AuLaYZn (P4mm) / r2SCAN / density of states within about 0.4 eV of the Fermi level: 0.798 states/eV per atom
Pt6SnTi (P4/mmm), substitutional lead impurity at the tin site (Pb_Sn), 1 in 4 / TM (remark: doubtful: it includes the strain energy of another functional's geometry) / substitution energy: 1.39 eV
Al3InSr4 (Pm) / r2SCAN / mean distance from Al to its 3 nearest neighbours: 2.626 Å / mean distance from In to its 3 nearest neighbours: 2.681 Å
AgGaZn2 (P4/mmm) / MACE-MPA-0 (machine-learned potential) / volume: 16.4 Å³/atom
Al6CuNi4Pt (P4mm), neutral vacancy on the aluminum sublattice (V_Al) (next to 6 Al, 2 Cu and 6 Ni), 24-atom cell / mBEEF / density of states within about 0.4 eV of the Fermi level: 0.423 states/eV per atom
La2PtPd5 (Pbam), neutral La vacancy, 32-atom cell, from the pure elements / r2SCAN+SOC (remark: doubtful: it includes the strain energy of another functional's geometry) / defect formation energy: 5.20 eV
Pb7SnS4Se4 (P2/m) / r2SCAN / lattice constant a: 8.565 Å / lattice constant b: 6.082 Å / lattice constant c: 9.565 Å
GeNiRu3Si2Zr2 (Amm2) / PBEsol / bulk modulus: 205 GPa